| Formula | System | Functional | Remark | Shortest Hf-O bond distance [Å] | max. Hf-O bond distance [Å] | d(Hf–F_ads) [Å] |
|---|---|---|---|---|---|---|
| hydroxylated monoclinic HfO2(-111), with 2.3 terminal OH and 2.3 bridging OH per nm² | surface Hf atom (bonded to 6 O, and to F of the adsorbate; 1.9 Å below the adsorbate-free surface's top heavy atom) beside intact adsorbed HF, coverage 0.76 per nm² | r2SCAN+rVV10 | at best metastable, as a reacted form is lower | 2.02 | 2.21 | 2.30 |